First-principles data

HfO2/SiO2 on Si0.75Ge0.25(001) strained to Si, added P atom (bonded to 1 Si at 2.33 Å and 2 Ge at 2.35 Å; 0.5 Å into the Si0.75Ge0.25 from the Si0.75Ge0.25/SiO2 interface at the channel's lower face) at a Si dangling bond (backed by two Ge and one Si) with P in place of the Si (charge 0; 0.5 Å into the Si0.75Ge0.25 from the Si0.75Ge0.25/SiO2 interface at the channel's lower face) in a stack by PBEsol ΔSCF on HSE06 geometries (remark: atoms' shifts narrowly missed their lab check; one small model of the interface; the alloy is an ordered stand-in) -> core-level P 2p3/2 binding energy (from the valence band maximum of Si0.75Ge0.25, calibrated to one measured line) 128.86 eV
clean In₀.₅Ga₀.₅As(110), P atom (bonded to 3 H, and to Ga of the surface) of intact adsorbed PH3, areal coverage of 0.69 per square nanometer by PBEsol ΔSCF on r2SCAN+rVV10 geometries (remark: its lab check passed, but had no case like this; the alloy is an ordered stand-in) -> core-level P 2p3/2 binding energy (from the vacuum level of the adsorbate-free surface, calibrated to one measured line) 136.08 eV
HfO₂/Ge(001), added P atom (bonded to 1 O at 1.69 Å and 2 Ge at 2.40 to 2.44 Å; 0.3 Å into the Ge from the interface) at a Ge dangling bond (backed by two Ge and one O) with P in place of the Ge (charge 0; 0.3 Å into the Ge from the interface) in a stack by r2SCAN ΔSCF on HSE06 geometries (remark: atoms' shifts narrowly missed their lab check; one small model of the interface; includes a wider rearrangement of the stack) -> core-level P 2p3/2 binding energy (from the valence band maximum of Ge, calibrated to one measured line) 130.18 eV
fluorinated monoclinic HfO2(001), with 7.6 bridging F per nm², P atom (bonded to 3 H, and to Hf of the surface) of intact adsorbed PH3, coverage 0.95 per nm² by r2SCAN ΔSCF on r2SCAN+rVV10 geometries (remark: its lab check passed, but had no case like this; one of several forms of this termination; the surface is metastable, as it has a lower form) -> core-level P 2p3/2 binding energy (from the vacuum level of the adsorbate-free surface, calibrated to one measured line) 137.17 eV